| Crystal | Space group | System | Method | Result |
|---|---|---|---|---|
| Ni5Be4Si4 | P-43m | - | isotropic Eliashberg theory in r²SCAN | Tc (isotropic Migdal–Eliashberg) 6.2 K |
| Na2LiMgB6C6 | P312 | - | isotropic Eliashberg theory in r²SCAN | Tc (isotropic Migdal–Eliashberg) 34.3 K |
| HfTiN2 | I41/amd | spin-orbit: if heavy | Eliashberg theory (on r²SCAN's linear response, with PBEsol's spin-orbit correction) | Tc (isotropic Migdal–Eliashberg) 15.2 K; anisotropic Eliashberg Tc (r2SCAN, with any spin-orbit correction) 15.5 K; dimensionless e-ph coupling constant 0.98; logarithmic average phonon frequency ω_log in r2SCAN, including any spin-orbit correction 23.8 meV; Sommerfeld coefficient γ (r2SCAN, SOC-corrected where applicable) 7.10 mJ/(mol K²); London magnetic penetration depth of the defect-free crystal (r2SCAN plus any SOC correction) 38 nm |